According to DFT (r2SCAN), tetragonal silver(II) sulfate [I-4] has a volume of 13.5 Å³ per atom. At the DFT (r2SCAN) level, tetragonal Ta2WGa2 [P4/mbm] shows a volume of 15.9 Å³ per atom. According to DFT (r2SCAN), Sc4Rh2PdAu [R-3m] has a volume of 17.6 Å³ per atom. At the DFT (r2SCAN) level, orthorhombic Rh2AuZn3 [Cmmm] shows a volume of 13.9 Å³ per atom.